First-principles data

proton dissociation step [Mn(NH3)(H2O)5]^3+ <=> [Mn(NH3)(OH)(H2O)4]^2+ + H^+ in water / r2SCAN-D4/SMD//B3LYP-D4 with 12 explicit outer waters (remark: the same calculation in ωB97M-V/SMD missed its lab check; the method's mean absolute error on like measurements is 2.6 log units; a structure keeps a stray imaginary mode) / dissociation constant (pKa, 25 °C): -0.9
atomic O adsorbed on Mo(110) precovered with 2.3 (Cp) per nm², 1.75 nm² cell / rev-vdW-DF2 (remark: this method missed its lab check on clean surfaces; the clean surface's cell may differ in width) / shift in adsorption energy vs. the clean surface (positive if weaker): -0.05 eV
amorphous InGaZnO4 (cooled at 3 K/ps), O atom (neighbours Ga at 1.81 Å (which has 3 O), Zn at 1.96 Å (4 O), In at 2.20 Å (5 O); 1.99 Å from the defect) at an O vacancy (charge +1; the missing O was bonded to 3 Ga; nearest metals Ga at 1.8 Å, Ga at 2.0 Å, Ga at 2.4 Å, Ga at 2.8 Å and Zn at 3.4 Å) / HSE06 on r2SCAN geometries (remark: not checked against measurements; a learned potential made the glass; this form is never the stable one in HSE06) / contact hyperfine parameter for O-17: -28.4 MHz / ¹⁷O hyperfine coupling Axx (smallest-magnitude principal value): -12.9 MHz / intermediate-magnitude principal component of the oxygen-17 hyperfine interaction: -13.6 MHz / ¹⁷O hyperfine principal value (largest in magnitude): -58.5 MHz
hafnium zirconate in Pc, C–vacancy defect pair (C(O)–V(O)), polar orthorhombic phase, Hf and Zr in alternate (001) planes, charge +1, spin 1/2, on the O site with 2 Hf and 2 Zr at a mean 2.19 Å and the O site with 2 Hf and 2 Zr at a mean 2.19 Å, about C1 symmetry / PBEsol on HSE06 geometries (remark: this charge is never the stable one) / total spin population on the C atoms: 0.63 electrons / total spin population on the Hf atoms: 0.03 electrons / total spin population on the O atoms: 0.25 electrons / total spin population on the Zr atoms: 0.09 electrons